Computed values

Ti-V-Pt compound TiVPt14 (space group No. 123) / DFT (r2SCAN) / 3d orbital population per Ti atom (occupied states): 2.7 / titanium 3d band centre (filled states only, Fermi level at zero): -3.07 eV / 3d orbital population per V atom (occupied states): 3.7 / vanadium 3d band centre (filled states only, Fermi level at zero): -2.45 eV / 5d orbital population per Pt atom (occupied states): 8.9 / platinum 5d band centre (filled states only, Fermi level at zero): -3.57 eV